According to transition-state theory on optB88-vdW//r²SCAN+rVV10, MoCl5 adsorbed on Ru(0001) slab carrying a complete H adlayer in the fcc hollows (at a gas pressure of 10 Pa, in a 1.01 nm² simulation cell) (remark: not checked against measurements; another reaction may be faster; crowded by its periodic images; the adsorbed molecule is an ion) has a log10 θeq of the intact molecule at 250 °C, neglecting reactions of -6.1.

According to transition-state theory on rev-vdW-DF2//r²SCAN+rVV10, MoCl5 adsorbed on a full inhibitor layer of trimethoxy(propyl)silane (bound by Si(nPr)(OMe)3 + H* → SiC5H13O2* + CH4O; 2.3 per nm²) on hydroxylated m-ZrO2(-111), bridging OH coverage 4.5 nm⁻² (at a gas pressure of 10 Pa, in a 1.33 nm² simulation cell) (remark: not checked against measurements; with estimated vibrations) has a log10 θeq of the intact molecule at 400 °C, neglecting reactions of -10.6.

According to transition-state theory on optB88-vdW//r²SCAN+rVV10, MoCl5 adsorbed on a full inhibitor layer of ethanol (bound by EtOH → C2H5O* + ½ H2; 4.7 per nm²), less one molecule per cell, on clean (111) surface of copper (at a gas pressure of 10 Pa, in a 1.48 nm² simulation cell) (remark: not checked against measurements; the inhibitors move aside, over an unknown barrier; with estimated vibrations) has a log10 θeq of the intact molecule at 400 °C, neglecting reactions of 0.0.

At the transition-state theory on HSE06-D3(BJ)//r²SCAN+rVV10 level, tetrakis(dimethylamido)hafnium adsorbed on a full inhibitor layer of methanesulfonic acid (bound by MeSO3H + OH* → CH3SO3* + H2O; 3.4 per nm²) on amorphous SiO2 with 4.1 OH/nm² (at a gas pressure of 10 Pa, in a 1.45 nm² simulation cell) (remark: not checked against measurements; one patch of a glass that a learned potential made; the adsorbed precursor has a lower state, perhaps behind a barrier; the slab has a lower form; with estimated vibrations) shows a log10 θeq of the intact molecule at 250 °C, neglecting reactions of -10.5.

According to transition-state theory on r²SCAN+rVV10, bis(ethylcyclopentadienyl)ruthenium adsorbed on a full inhibitor layer of ethanol (bound by EtOH → C2H5O* + ½ H2; 5.9 per nm²), less one molecule per cell, on clean (110) surface of molybdenum (at a gas pressure of 10 Pa, in a 1.54 nm² simulation cell) (remark: not checked against measurements; the reference layer relaxed to a lower form; with estimated vibrations) has a log10 θeq of the intact molecule at 250 °C, neglecting reactions of -8.2.

At the transition-state theory on r²SCAN+rVV10 level, (1-ethyl-1,4-cyclohexadiene)(ethylbenzene)ruthenium adsorbed on a full inhibitor layer of 3-hexyne (bound by hexyne → C6H9* + ½ H2; 2.8 per nm²) on bare TiN(100) surface (at a gas pressure of 10 Pa, in a 1.78 nm² simulation cell) (remark: not checked against measurements; with estimated vibrations) shows a log10 θeq of the intact molecule at 250 °C, neglecting reactions of -7.8.

According to transition-state theory on optB88-vdW//r²SCAN+rVV10, tetrakis(tert-butoxo)hafnium adsorbed on a full inhibitor layer of acetic acid (bound by AcOH + OH* → C2H3O2* + H2O; 6.7 per nm²) on amorphous HfO2 with 6.7 OH/nm² (at a gas pressure of 10 Pa, in a 1.19 nm² simulation cell) (remark: not checked against measurements; crowded by its periodic images; one patch of a glass that a learned potential made; with estimated vibrations) has a log10 θeq of the intact molecule at 250 °C, neglecting reactions of -5.8.

According to transition-state theory on r²SCAN+rVV10, MoCl5 adsorbed on a full inhibitor layer of HCOOH (bound by HCOOH → CHO2* + ½ H2; 7.4 per nm²) on clean (110) surface of tungsten (at a gas pressure of 10 Pa, in a 1.48 nm² simulation cell) (remark: not checked against measurements; with estimated vibrations) has a log10 θeq of the intact molecule at 400 °C, neglecting reactions of -0.2.

According to transition-state theory on r²SCAN+rVV10, (cyclopentadienyl)tris(dimethylamido)hafnium adsorbed on a full inhibitor layer of methanesulfonic acid (bound by MeSO3H + NH2* → CH3SO3* + NH3; 3.4 per nm²), less one molecule per cell, on a-Si3N4 with 4.3 NH2/nm² and 4.3 NH/nm² (at a gas pressure of 10 Pa, in a 1.16 nm² simulation cell) (remark: not checked against measurements; one patch of a glass that a learned potential made; the slab has a lower form; with estimated vibrations) has a log10 θeq of the intact molecule at 250 °C, neglecting reactions of -6.8.

According to transition-state theory on ωB97M-V//r²SCAN+rVV10, H2 adsorbed on a full inhibitor layer of acetic acid (bound by AcOH + OH* → C2H3O2* + H2O; 5.4 per nm²) on amorphous Al2O3 with 7.2 OH/nm² (at a gas pressure of 10 Pa, in a 1.11 nm² simulation cell) (remark: r2SCAN+rVV10 missed its lab check on layers' densities and losses; one patch of a glass that a learned potential made; the reference surface relaxed to a lower form; the slab has a lower form) has a log10 θeq of the intact molecule at 250 °C, neglecting reactions of -7.6.

According to transition-state theory on optB88-vdW//r²SCAN+rVV10, tricarbonyl(trimethylenemethane)ruthenium adsorbed on a full inhibitor layer of acetic acid (bound by AcOH + OH* → C2H3O2* + H2O; 5.6 per nm²), less one molecule per cell, on Cu2O(100) with 5.6 bridging OH per nm² (a model of copper's native oxide) (1.43 nm² cell, gas at 10 Pa) (remark: not checked against measurements; with estimated vibrations) has a log10 θeq of the intact molecule at 250 °C, neglecting reactions of -6.2.

According to transition-state theory on r²SCAN+rVV10, BCl3 adsorbed on Si(100)-2×1:H, with a single H on every dimer atom (at a gas pressure of 10 Pa, in a 1.18 nm² simulation cell) (remark: not checked against measurements) has a log10 θeq of the intact molecule at 250 °C, neglecting reactions of -9.6.

According to transition-state theory on r²SCAN+rVV10, tricarbonyl(trimethylenemethane)ruthenium adsorbed on a full inhibitor layer of 3-hexyne (bound by hexyne → C6H9* + H*; 2.6 per nm²) on bare C54-TiSi2(001) (1.57 nm² cell, gas at 10 Pa) (remark: not checked against measurements; the slab has a lower form; with estimated vibrations) has a log10 θeq of the intact molecule at 250 °C, neglecting reactions of -9.3.

According to transition-state theory on optB88-vdW//r²SCAN+rVV10, HfCl4 adsorbed on clean (0001) surface of cobalt (at a gas pressure of 10 Pa, in a 0.84 nm² simulation cell) (remark: not checked against measurements) has a log10 θeq of the intact molecule at 250 °C, neglecting reactions of 0.0.

At the transition-state theory on HSE06-D3(BJ)//r²SCAN+rVV10 level, tricarbonyl(trimethylenemethane)ruthenium adsorbed on amorphous Ta2O5 with 4.7 OH/nm² (at a gas pressure of 10 Pa, in a 1.27 nm² simulation cell) (remark: not checked against measurements; one patch of a glass that a learned potential made; the slab has a lower form) shows a log10 θeq of the intact molecule at 250 °C, neglecting reactions of -3.6.

At the transition-state theory on ωB97M-V//r²SCAN+rVV10 level, bis(acetylacetonato)dioxomolybdenum adsorbed on native oxide of tungsten, modeled as amorphous WO3 with 4.1 OH per nm² (at a gas pressure of 10 Pa, in a 1.46 nm² simulation cell) (remark: not checked against measurements; one patch of a glass that a learned potential made) shows a log10 θeq of the intact molecule at 250 °C, neglecting reactions of -2.9.